DFT results

## Ir$_4$Cr$_3$V (#139)
DFT-r2SCAN results
largest spin moment within a sphere: 2.73 μB